Task: estimate the PBEsol on rescaled r2SCAN geometries result for (100) cleavage through a layer of substitutional La on Mo sites in cubic Mo (space group Im-3m) (2.52 La atoms/nm² (1 per 4 primitive surface cells), charge-neutral supercell, cleaved between atomic layers 1.58 Å apart) (remark: not checked against measurements; may be of another magnetic state).
Answer: ideal work of separation to form two relaxed surfaces 5.06 J m-2

Q: What does hybrid DFT (HSE06) give for a vacancy of O in cubic Sc2O3 (space group Ia-3) (net spin 1 μB at charge +1 and 0 μB at charge 0)?
A: The (+/0) donor level above the valence band is 4.22 eV and the donor ionization energy (+/0) is 1.49 eV.